First-principles data

crystal; symmetry; case; method; remark; bulk resistivity at room temperature [μΩ·cm]
Ta6PtAg; Pm-3, #200; -; DFT-PBEsol; doubtful; 176.8
WVC; P-3m1, #164; -; DFT-r2SCAN; -; 13.2
Sr2MgAg; R3m, #160; -; DFT-r2SCAN; -; 16.2
TaNi; P4/nmm; on the lattice of TaPd; DFT-PBEsol; -; 24.3
B2 rhodium aluminide; Pm-3m, #221; -; DFT-PBEsol; -; 4.3
MgZrZn2; Amm2, #38; -; DFT-PBEsol; -; 42.2
AuCuIn4; I422, #97; -; DFT-r2SCAN; -; 11.4
Ba3Ca; P4/mmm; on the lattice of Ba3Sr; DFT-r2SCAN; doubtful; 126.8
BeTa; Cmcm, #63; -; DFT-r2SCAN; -; 25.2
SrPt3P; I4mm; -; DFT-r2SCAN; -; 96.9
Cu5Si; R32; -; DFT-r2SCAN; -; 7.8
PtRh2; P-3m1; -; DFT-r2SCAN; -; 7.7